phonons alone in r2SCAN, at 300 K run on LaPt2Sb2Sr (space group P63/mmc) finished: mean free path of conduction electrons at 300 K with the r2SCAN meta-GGA = 6.7 nm
phonons alone in r2SCAN, at 300 K run on AuCu3-type LaPb3 finished: mean free path of conduction electrons at 300 K with the r2SCAN meta-GGA = 4.9 nm
phonons alone in r2SCAN, at 300 K run on LaPt5 (space group P6/mmm) finished: mean free path of conduction electrons at 300 K with the r2SCAN meta-GGA = 5.3 nm
phonons alone in r2SCAN, at 300 K run on Al2LaZn2 (space group I4/mmm) finished: mean free path of conduction electrons at 300 K with the r2SCAN meta-GGA = 13.5 nm
phonons alone in r2SCAN, at 300 K run on NiCuSb2 (space group P-3m1) finished: mean free path of conduction electrons at 300 K with the r2SCAN meta-GGA = 13.4 nm
phonons alone in r2SCAN, at 300 K run on Ba2Bi (space group I4/mmm) finished: mean free path of conduction electrons at 300 K with the r2SCAN meta-GGA = 6.4 nm
phonons alone in r2SCAN, at 300 K run on YGeH (space group Cmcm) finished: mean free path of conduction electrons at 300 K with the r2SCAN meta-GGA = 10.5 nm
phonons alone in r2SCAN, at 300 K run on LiAg2 (space group I4/mmm) finished: mean free path of conduction electrons at 300 K with the r2SCAN meta-GGA = 23.6 nm
phonons alone in r2SCAN, at 300 K run on AlLiZn2 (space group P-6m2) finished: mean free path of conduction electrons at 300 K with the r2SCAN meta-GGA = 9.3 nm
phonons alone in r2SCAN, at 300 K run on Ga5Mg3Sr2 (space group C222) finished: mean free path of conduction electrons at 300 K with the r2SCAN meta-GGA = 13.4 nm
phonons alone in r2SCAN, at 300 K run on B2CTi2 (space group P63/mmc) finished: mean free path of conduction electrons at 300 K with the r2SCAN meta-GGA = 32.8 nm
phonons alone in r2SCAN, at 300 K run on TaSiSb (space group P4/nmm) finished: mean free path of conduction electrons at 300 K with the r2SCAN meta-GGA = 15.4 nm